DFT results

At the DFT-r2SCAN level, AlCu4Hf2Zn in P-3m1 shows a position of the reflectivity dip of 670 nm and a dip reflectance of 45 %.

According to DFT-r2SCAN, Ag2S6SeV3 in Amm2 has an occupation n_4d per Ag atom of 9.8, an Ag 4d-band center vs. EF (occupied states) of -3.87 eV, an occupation n_3d per V atom of 3.9, a V 3d-band center vs. EF (occupied states) of -2.47 eV, an occupation n_4p per Se atom of 4.4 and a Se 4p-band center vs. EF (occupied states) of -2.86 eV.

According to DFT-r2SCAN, IrRh3Y2 in R-3m has an ε″ (interband, 0.5 eV) of 83, an ε″ (interband, 0.75 eV) of 71, an ε″ (interband, 1 eV) of 58, an ε″ (interband, 1.25 eV) of 52, an ε″ (interband, 1.5 eV) of 48 and an ε″ (interband, 2 eV) of 29.

According to DFT-r2SCAN, AuGa3Ge2Sr3 in P-62m has a 11 component of the elastic stiffness tensor in Voigt notation of 80.7 GPa, a 12 component of the elastic stiffness tensor in Voigt notation of 38.7 GPa, a 13 component of the elastic stiffness tensor in Voigt notation of 32.4 GPa, a 33 component of the elastic stiffness tensor in Voigt notation of 117 GPa and a 44 component of the elastic stiffness tensor in Voigt notation of 46.8 GPa.

At the DFT-r2SCAN level, O5PbRbV in C2/c shows an electric field gradient Vzz at V of -2.19 ×10²¹ V/m², a V quadrupolar asymmetry parameter ηQ of 0.78, an absolute value of the nuclear quadrupole coupling constant of vanadium of 2.75 MHz and a highest ν_NQR(V) of 0.551 MHz.

At the r2SCAN+rVV10 level, Ag5La4Sb7 in I-42m shows a DOS(EF) (with SOC) of 0.18 per eV per atom.

At the DFT-r2SCAN level, Al3IrZr3 in Cmcm shows a plasma frequency of 3.87 eV, an rms band velocity at the Fermi level of 4.35 ×10⁵ m/s, an electrical resistivity times electron MFP of 15.6 ×10⁻¹⁶ Ω m², a minimum unscreened plasma frequency of 2.42 eV, a plasma frequency along the direction where it is highest of 5.63 eV and a ρλ product along the best axis of 7.71 ×10⁻¹⁶ Ω m².

At the r2SCAN+U level, CsUCl4 in C2/c shows an electron density-of-states effective mass of 2.8 m_0, a conduction band effective density of states Nc at 300 K of 1.2e+20 cm^-3, an energy offset of the next same-spin conduction band of 1.29 eV, a separation between Ec↑ and Ec↓ of 1.08 eV, a hole effective mass mp* of 0.50 m_0 and a hole DOS effective mass of 2.0 m_0.

At the r2SCAN+U+rVV10 level, AgCl6CrTl in C2 shows an effective mass of holes in a direction inclined at 3° to [10−1] of 1.4 m_0, an effective mass of holes in the b direction of 2.3 m_0 and an effective mass of holes in a direction inclined at 3° to [101] of 6.2 m_0.

At the DFT-r2SCAN level, Ga5Pt2Sc4 in P2/m shows a DOS at EF of 0.49 per eV per atom.

According to r2SCAN+rVV10, RbCuSb2Cl8 in P-1 has a mean Bader atomic volume of rubidium of 27.4 Å³, a mean Bader atomic volume of copper of 18.6 Å³, a mean Bader atomic volume of antimony of 21.7 Å³ and a mean Bader atomic volume of chlorine of 31.4 Å³.

According to DFT-r2SCAN, B4HfIr3 in P63/m has a real permittivity ε′ at 633 nm of 17 and an imaginary part of the relative permittivity at 633 nm of 18.